Relaxed structures from a DFT study of Cr on Ge's site at the Lomer edge dislocation in Ge (Fd-3m)

They can include metastable forms and reference structures, such as a clean host or a free molecule. Learned potentials proposed many of the starting structures, and made any amorphous part.

The defect in the dipole's cell (CrGe559, charge -2, net moment 3.9 μB), relaxed in r2SCAN:
560
Lattice="19.962 -20.1924 -2.0262 19.9653 20.1924 1.9898 0 0 16.0607" pbc="T T T"
Ge 33.308 -0.573 -0.059
Ge 19.926 -18.032 -0.018
Ge 22.075 -16.587 -0.021
Ge 18.053 -16.492 -0.016
Ge 20.484 -12.261 -0.017
Ge 24.498 -12.273 -0.022
Ge 16.582 -12.191 -0.014
Ge 12.662 -12.083 -0.012
Ge 26.568 -10.852 -0.025
Ge 10.653 -10.755 -0.01
Ge 18.558 -10.778 -0.016
Ge 22.5 -10.818 -0.02
Ge 14.656 -10.747 -0.014
Ge 8.643 -6.76 -0.008
Ge 12.643 -6.756 -0.012
Ge 16.523 -6.591 -0.014
Ge 20.401 -6.487 -0.018
Ge 24.431 -6.457 -0.023
Ge 28.551 -6.323 -0.028
Ge 32.648 -6.322 -0.032
Ge 10.642 -5.463 -0.01
Ge 6.776 -5.254 -0.007
Ge 14.508 -5.248 -0.012
Ge 18.366 -5.048 -0.015
Ge 22.345 -5.032 -0.02
Ge 26.402 -4.962 -0.024
Ge 34.802 -4.968 -0.034
Ge 30.596 -4.792 -0.03
Ge 9.391 -1.296 -0.008
Ge 11.889 -1.293 -0.01
Ge 5.61 -0.815 -0.003
Ge 15.667 -0.812 -0.014
Ge 1.569 -0.74 0.004
Ge 19.7 -0.741 -0.016
Ge 23.733 -0.694 -0.016
Ge 37.442 -0.68 -0.017
Ge 27.825 -0.568 -0.028
Ge 19.634 -19.444 1.991
Ge 22.317 -15.157 1.985
Ge 18.335 -15.114 2.007
Ge 20.385 -13.688 1.988
Ge 24.414 -13.739 1.983
Ge 16.509 -13.559 1.994
Ge 10.646 -9.414 1.996
Ge 14.663 -9.408 1.995
Ge 18.559 -9.385 1.994
Ge 22.501 -9.367 1.989
Ge 26.569 -9.352 1.983
Ge 30.603 -9.345 1.979
Ge 8.631 -8.093 1.998
Ge 12.657 -8.087 1.996
Ge 16.588 -7.963 1.994
Ge 20.494 -7.913 1.991
Ge 24.506 -7.921 1.986
Ge 28.581 -7.835 1.981
Ge 10.641 -4.16 1.998
Ge 6.86 -3.89 2
Ge 14.423 -3.885 1.996
Ge 18.185 -3.631 1.991
Ge 22.163 -3.602 1.987
Ge 26.265 -3.503 1.985
Ge 34.925 -3.505 1.975
Ge 30.59 -3.262 1.979
Ge 8.866 -2.588 1.998
Ge 12.414 -2.586 1.997
Ge 5.171 -2.215 2.002
Ge 16.111 -2.208 1.994
Ge 20.065 -2.147 1.989
Ge 24.077 -2.112 1.989
Ge 37.113 -2.123 1.97
Ge 28.236 -1.979 1.983
Ge 32.945 -1.981 1.976
Cr 33.254 1.646 1.986
Ge 8.246 1.976 2.001
Ge 13.031 1.977 1.995
Ge 4.046 2.118 2.007
Ge 17.218 2.12 1.988
Ge 21.275 2.163 1.987
Ge 25.308 2.231 1.984
Ge 35.839 2.314 1.974
Ge 29.136 2.624 1.981
Ge 10.638 3.241 1.998
Ge 6.263 3.497 2.003
Ge 15.01 3.5 1.992
Ge 19.145 3.605 1.99
Ge 23.182 3.637 1.986
Ge 27.049 3.898 1.983
Ge 31.244 3.927 1.98
Ge 33.976 4.07 1.974
Ge 8.618 7.821 2
Ge 12.668 7.821 1.996
Ge 16.752 7.918 1.992
Ge 20.773 7.919 1.987
Ge 24.681 7.978 1.984
Ge 28.629 8.08 1.982
Ge 10.643 9.328 1.998
Ge 14.68 9.339 1.995
Ge 18.757 9.365 1.989
Ge 22.704 9.398 1.986
Ge 26.617 9.408 1.983
Ge 24.736 13.584 1.984
Ge 16.816 13.732 1.993
Ge 20.849 13.7 1.988
Ge 22.889 15.13 1.986
Ge 18.902 15.156 1.99
Ge 30.713 5.374 3.911
Ge 20.031 -18.038 3.996
Ge 18.153 -16.552 4
Ge 22.136 -16.588 3.993
Ge 20.483 -12.264 4
Ge 24.497 -12.274 3.992
Ge 16.577 -12.196 4.007
Ge 12.651 -12.039 4.032
Ge 26.567 -10.853 3.989
Ge 18.555 -10.783 4.001
Ge 22.498 -10.82 3.995
Ge 10.637 -10.735 4.015
Ge 14.664 -10.738 4.01
Ge 8.643 -6.761 4.006
Ge 12.643 -6.756 4.004
Ge 16.523 -6.59 4.002
Ge 20.401 -6.487 3.998
Ge 24.431 -6.458 3.994
Ge 28.551 -6.323 3.991
Ge 32.648 -6.322 3.986
Ge 10.64 -5.463 4.005
Ge 6.776 -5.255 4.006
Ge 14.508 -5.248 4.003
Ge 18.366 -5.047 4
Ge 22.345 -5.033 3.996
Ge 26.402 -4.962 3.993
Ge 34.802 -4.968 3.982
Ge 30.596 -4.793 3.989
Ge 9.39 -1.296 4.005
Ge 11.887 -1.293 4.004
Ge 5.609 -0.815 4.008
Ge 15.666 -0.811 3.999
Ge 1.569 -0.743 4.009
Ge 19.699 -0.74 3.994
Ge 23.731 -0.692 3.992
Ge 37.44 -0.681 3.958
Ge 27.823 -0.568 3.992
Ge 33.308 -0.575 4.013
Ge 7.842 0.561 4.008
Ge 13.435 0.565 4.002
Ge 3.726 0.699 4.014
Ge 17.546 0.705 3.996
Ge 21.585 0.754 3.997
Ge 25.617 0.815 3.995
Ge 35.53 0.821 3.986
Ge 29.363 1.288 4.017
Ge 31.802 1.334 3.994
Ge 10.642 4.776 4.004
Ge 6.424 4.957 4.01
Ge 14.86 4.959 3.998
Ge 18.932 5.036 3.995
Ge 22.927 5.054 3.988
Ge 26.788 5.255 3.98
Ge 34.447 5.315 4.006
Ge 8.588 6.306 4.007
Ge 12.697 6.307 4.002
Ge 16.834 6.453 3.998
Ge 20.879 6.489 3.992
Ge 24.768 6.6 3.985
Ge 28.698 6.701 3.955
Ge 32.595 6.828 4.027
Ge 14.677 10.841 4.002
Ge 18.752 10.818 3.996
Ge 22.698 10.795 3.992
Ge 26.606 10.757 3.987
Ge 24.676 12.206 3.99
Ge 16.745 12.265 3.999
Ge 20.76 12.27 3.994
Ge 12.663 12.358 4.003
Ge 19.08 16.59 3.998
Ge 23.066 16.551 3.993
Ge 21.181 18.035 3.995
Ge 19.669 -19.444 6.004
Ge 22.328 -15.156 6.002
Ge 18.349 -15.129 6.006
Ge 20.388 -13.695 6.004
Ge 24.42 -13.738 5.999
Ge 16.512 -13.577 6.01
Ge 10.637 -9.403 6.021
Ge 14.666 -9.4 6.016
Ge 18.559 -9.387 6.009
Ge 22.501 -9.368 6.004
Ge 26.569 -9.354 5.998
Ge 30.603 -9.347 5.995
Ge 8.623 -8.086 6.018
Ge 12.655 -8.086 6.013
Ge 16.591 -7.958 6.012
Ge 20.494 -7.915 6.006
Ge 24.506 -7.922 6.002
Ge 28.58 -7.838 5.998
Ge 10.64 -4.159 6.012
Ge 6.859 -3.888 6.012
Ge 14.424 -3.883 6.009
Ge 18.185 -3.628 6.005
Ge 22.163 -3.598 6.001
Ge 26.265 -3.502 6.001
Ge 34.945 -3.517 5.997
Ge 30.588 -3.265 6.002
Ge 8.866 -2.586 6.013
Ge 12.414 -2.585 6.011
Ge 5.171 -2.212 6.015
Ge 16.111 -2.206 6.008
Ge 20.065 -2.143 6.003
Ge 24.077 -2.107 6.002
Ge 37.116 -2.102 5.978
Ge 28.236 -1.979 6.003
Ge 32.956 -2.016 6.018
Ge 8.263 1.975 6.015
Ge 13.021 1.977 6.009
Ge 4.09 2.114 6.021
Ge 17.191 2.118 6.003
Ge 21.209 2.158 6.002
Ge 25.162 2.217 5.998
Ge 36.035 2.227 5.987
Ge 28.852 2.614 6
Ge 32.379 2.57 6.008
Ge 10.641 3.242 6.012
Ge 6.288 3.498 6.017
Ge 14.994 3.502 6.007
Ge 19.106 3.608 6.005
Ge 23.09 3.641 6
Ge 26.842 3.903 5.996
Ge 34.359 3.913 5.992
Ge 30.636 4.179 5.989
Ge 8.617 7.82 6.015
Ge 12.668 7.82 6.01
Ge 16.753 7.917 6.005
Ge 20.775 7.918 5.998
Ge 24.685 7.974 5.993
Ge 28.644 8.061 5.967
Ge 10.643 9.327 6.012
Ge 14.68 9.339 6.009
Ge 18.758 9.364 6.002
Ge 22.707 9.395 5.997
Ge 26.629 9.394 5.981
Ge 24.735 13.584 5.996
Ge 16.816 13.731 6.007
Ge 20.849 13.699 6.002
Ge 22.888 15.13 5.999
Ge 18.902 15.156 6.005
Ge 20.042 -18.037 8.011
Ge 22.143 -16.588 8.009
Ge 18.165 -16.548 8.013
Ge 20.485 -12.267 8.013
Ge 24.498 -12.275 8.008
Ge 16.582 -12.203 8.016
Ge 12.657 -12.072 8.019
Ge 26.567 -10.855 8.005
Ge 10.641 -10.75 8.021
Ge 18.556 -10.785 8.015
Ge 22.498 -10.822 8.011
Ge 14.661 -10.75 8.017
Ge 8.635 -6.752 8.022
Ge 12.642 -6.751 8.018
Ge 16.526 -6.583 8.016
Ge 20.402 -6.486 8.012
Ge 24.431 -6.458 8.008
Ge 28.552 -6.326 8.007
Ge 32.651 -6.326 8.001
Ge 10.638 -5.461 8.02
Ge 6.771 -5.248 8.021
Ge 14.508 -5.245 8.017
Ge 18.369 -5.043 8.014
Ge 22.346 -5.031 8.01
Ge 26.403 -4.963 8.009
Ge 34.81 -4.979 8.001
Ge 30.599 -4.796 8.007
Ge 9.393 -1.298 8.021
Ge 11.889 -1.296 8.019
Ge 5.62 -0.818 8.025
Ge 15.663 -0.812 8.015
Ge 1.591 -0.748 8.028
Ge 19.693 -0.743 8.012
Ge 23.724 -0.696 8.011
Ge 37.48 -0.696 7.993
Ge 27.827 -0.557 8.006
Ge 33.381 -0.57 8.003
Ge 7.851 0.562 8.023
Ge 13.431 0.565 8.018
Ge 3.743 0.699 8.029
Ge 17.54 0.706 8.011
Ge 21.574 0.756 8.011
Ge 25.6 0.823 8.008
Ge 35.604 0.823 7.997
Ge 29.361 1.31 8.004
Ge 31.85 1.296 8.017
Ge 10.642 4.775 8.02
Ge 6.43 4.958 8.026
Ge 14.854 4.959 8.014
Ge 18.918 5.039 8.011
Ge 22.9 5.059 8.007
Ge 26.752 5.266 8.004
Ge 34.464 5.274 8
Ge 30.619 5.472 8.003
Ge 8.59 6.306 8.023
Ge 12.694 6.307 8.018
Ge 16.825 6.456 8.014
Ge 20.862 6.494 8.009
Ge 24.739 6.609 8.007
Ge 28.622 6.769 8.003
Ge 32.604 6.788 8.005
Ge 26.608 10.75 7.992
Ge 14.678 10.839 8.017
Ge 18.753 10.817 8.01
Ge 22.698 10.793 8.005
Ge 24.678 12.201 7.999
Ge 16.746 12.264 8.013
Ge 20.761 12.268 8.008
Ge 12.664 12.355 8.019
Ge 19.077 16.6 8.006
Ge 23.067 16.55 8.007
Ge 21.185 18.039 8.008
Ge 19.669 -19.445 10.017
Ge 22.328 -15.156 10.018
Ge 18.349 -15.129 10.022
Ge 20.388 -13.695 10.02
Ge 24.42 -13.739 10.016
Ge 16.512 -13.577 10.023
Ge 10.637 -9.402 10.02
Ge 14.666 -9.399 10.018
Ge 18.559 -9.386 10.02
Ge 22.5 -9.369 10.018
Ge 26.567 -9.356 10.014
Ge 30.603 -9.348 10.01
Ge 8.623 -8.085 10.027
Ge 12.655 -8.085 10.024
Ge 16.591 -7.957 10.02
Ge 20.494 -7.914 10.021
Ge 24.505 -7.923 10.017
Ge 28.579 -7.841 10.012
Ge 10.641 -4.16 10.028
Ge 6.861 -3.89 10.032
Ge 14.424 -3.884 10.026
Ge 18.185 -3.629 10.023
Ge 22.162 -3.601 10.018
Ge 26.266 -3.501 10.015
Ge 34.945 -3.512 10.005
Ge 30.601 -3.255 10.01
Ge 8.867 -2.587 10.029
Ge 12.415 -2.586 10.027
Ge 5.175 -2.213 10.033
Ge 16.11 -2.206 10.024
Ge 20.064 -2.144 10.02
Ge 24.076 -2.11 10.019
Ge 37.132 -2.115 10
Ge 28.237 -1.973 10.013
Ge 32.972 -1.989 10.006
Ge 8.266 1.975 10.031
Ge 13.02 1.976 10.025
Ge 4.096 2.115 10.037
Ge 17.188 2.118 10.019
Ge 21.202 2.158 10.018
Ge 25.154 2.22 10.014
Ge 36.056 2.223 10.005
Ge 28.839 2.6 10.012
Ge 32.386 2.59 10.011
Ge 10.642 3.242 10.028
Ge 6.292 3.499 10.033
Ge 14.992 3.502 10.023
Ge 19.101 3.609 10.021
Ge 23.081 3.644 10.017
Ge 26.835 3.904 10.013
Ge 34.379 3.91 10.007
Ge 30.618 4.169 10.01
Ge 8.618 7.819 10.031
Ge 12.667 7.82 10.026
Ge 16.749 7.918 10.022
Ge 20.767 7.92 10.017
Ge 24.671 7.982 10.015
Ge 28.604 8.104 10.012
Ge 10.642 9.327 10.028
Ge 14.678 9.339 10.025
Ge 18.753 9.365 10.018
Ge 22.696 9.401 10.017
Ge 26.598 9.425 10.014
Ge 24.74 13.575 10.012
Ge 16.823 13.723 10.026
Ge 20.849 13.7 10.015
Ge 22.893 15.125 10.013
Ge 18.902 15.159 10.015
Ge 20.032 -18.038 12.026
Ge 18.152 -16.553 12.027
Ge 22.136 -16.588 12.026
Ge 20.481 -12.264 12.027
Ge 24.496 -12.276 12.025
Ge 16.576 -12.195 12.024
Ge 12.65 -12.039 12.005
Ge 26.566 -10.855 12.022
Ge 18.554 -10.782 12.028
Ge 22.497 -10.821 12.026
Ge 10.636 -10.734 12.026
Ge 14.663 -10.737 12.023
Ge 8.643 -6.76 12.039
Ge 12.643 -6.755 12.033
Ge 16.523 -6.59 12.032
Ge 20.402 -6.486 12.028
Ge 24.431 -6.458 12.023
Ge 28.552 -6.325 12.016
Ge 32.651 -6.325 12.014
Ge 10.64 -5.462 12.036
Ge 6.776 -5.253 12.04
Ge 14.508 -5.248 12.033
Ge 18.367 -5.046 12.03
Ge 22.346 -5.031 12.027
Ge 26.402 -4.962 12.022
Ge 34.81 -4.978 12.008
Ge 30.599 -4.795 12.012
Ge 9.393 -1.298 12.037
Ge 11.889 -1.296 12.035
Ge 5.62 -0.816 12.042
Ge 15.663 -0.812 12.032
Ge 1.592 -0.749 12.044
Ge 19.693 -0.742 12.028
Ge 23.724 -0.696 12.026
Ge 37.48 -0.696 12.008
Ge 27.827 -0.557 12.02
Ge 33.382 -0.57 12.011
Ge 7.851 0.562 12.039
Ge 13.431 0.565 12.034
Ge 3.743 0.7 12.045
Ge 17.54 0.706 12.027
Ge 21.574 0.756 12.026
Ge 25.6 0.823 12.022
Ge 35.604 0.823 12.012
Ge 29.361 1.311 12.019
Ge 31.85 1.296 12.005
Ge 10.642 4.774 12.037
Ge 6.43 4.958 12.042
Ge 14.854 4.959 12.031
Ge 18.918 5.038 12.029
Ge 22.9 5.059 12.025
Ge 26.753 5.266 12.022
Ge 34.465 5.275 12.014
Ge 30.619 5.472 12.017
Ge 8.59 6.306 12.039
Ge 12.694 6.307 12.034
Ge 16.826 6.455 12.031
Ge 20.861 6.494 12.026
Ge 24.739 6.609 12.023
Ge 28.623 6.769 12.021
Ge 32.604 6.788 12.011
Ge 14.679 10.837 12.034
Ge 18.756 10.813 12.029
Ge 22.696 10.797 12.026
Ge 26.607 10.752 12.034
Ge 24.677 12.205 12.029
Ge 16.75 12.257 12.031
Ge 20.758 12.273 12.026
Ge 12.664 12.353 12.035
Ge 23.073 16.548 12.022
Ge 19.087 16.589 12.028
Ge 21.191 18.035 12.024
Ge 19.634 -19.442 14.031
Ge 22.316 -15.158 14.035
Ge 18.333 -15.115 14.021
Ge 20.383 -13.689 14.037
Ge 24.413 -13.74 14.033
Ge 16.508 -13.559 14.039
Ge 10.646 -9.413 14.045
Ge 14.663 -9.407 14.039
Ge 18.559 -9.385 14.036
Ge 22.501 -9.367 14.033
Ge 26.569 -9.353 14.027
Ge 30.603 -9.346 14.024
Ge 8.631 -8.093 14.046
Ge 12.657 -8.087 14.041
Ge 16.588 -7.962 14.039
Ge 20.494 -7.913 14.035
Ge 24.506 -7.921 14.031
Ge 28.58 -7.836 14.026
Ge 10.642 -4.16 14.044
Ge 6.861 -3.889 14.047
Ge 14.424 -3.884 14.042
Ge 18.185 -3.63 14.038
Ge 22.163 -3.598 14.034
Ge 26.264 -3.502 14.029
Ge 34.945 -3.515 14.014
Ge 30.588 -3.265 14.018
Ge 8.867 -2.586 14.045
Ge 12.415 -2.586 14.043
Ge 5.172 -2.212 14.049
Ge 16.111 -2.207 14.039
Ge 20.065 -2.145 14.036
Ge 24.078 -2.107 14.035
Ge 37.115 -2.101 14.022
Ge 28.236 -1.979 14.023
Ge 32.956 -2.014 13.996
Ge 8.263 1.976 14.048
Ge 13.021 1.977 14.042
Ge 17.191 2.118 14.035
Ge 21.209 2.158 14.034
Ge 25.163 2.217 14.03
Ge 36.035 2.227 14.024
Ge 28.852 2.613 14.024
Ge 32.379 2.572 14.014
Ge 10.642 3.242 14.045
Ge 6.288 3.498 14.05
Ge 14.994 3.501 14.039
Ge 19.107 3.608 14.037
Ge 23.09 3.641 14.033
Ge 26.842 3.903 14.03
Ge 34.359 3.913 14.022
Ge 30.636 4.18 14.031
Ge 8.617 7.819 14.047
Ge 12.668 7.819 14.042
Ge 16.753 7.917 14.039
Ge 20.775 7.918 14.036
Ge 24.684 7.976 14.035
Ge 10.642 9.326 14.044
Ge 14.681 9.338 14.042
Ge 18.759 9.363 14.037
Ge 22.706 9.397 14.034
Ge 26.628 9.396 14.044
Ge 24.735 13.586 14.033
Ge 16.822 13.725 14.036
Ge 20.848 13.703 14.037
Ge 22.888 15.133 14.033
Ge 18.901 15.161 14.04
Ge 4.09 2.115 14.054
Ge 28.642 8.062 14.057
Ge 13.436 0.564 16.049
Ge 17.547 0.704 16.042
Ge 21.587 0.753 16.04
Ge 25.619 0.814 16.035
Ge 35.53 0.821 16.024
Ge 29.366 1.288 16.007
Ge 31.806 1.339 16.032
Ge 14.86 4.958 16.046
Ge 18.931 5.037 16.045
Ge 22.926 5.054 16.044
Ge 26.786 5.256 16.047
Ge 34.446 5.317 16.005
Ge 12.696 6.306 16.05
Ge 16.834 6.454 16.047
Ge 20.878 6.489 16.044
Ge 24.766 6.601 16.043
Ge 32.593 6.829 15.988
Ge 14.678 10.84 16.048
Ge 18.752 10.818 16.043
Ge 22.698 10.795 16.04
Ge 26.606 10.757 16.039
Ge 24.676 12.207 16.038
Ge 16.745 12.265 16.046
Ge 20.76 12.27 16.041
Ge 12.663 12.355 16.048
Ge 23.067 16.554 16.043
Ge 21.184 18.042 16.044
Ge 7.843 0.561 16.054
Ge 3.727 0.699 16.06
Ge 10.642 4.776 16.053
Ge 6.423 4.957 16.059
Ge 30.71 5.374 16.11
Ge 8.587 6.306 16.055
Ge 28.696 6.702 16.068
Ge 19.077 16.602 16.051
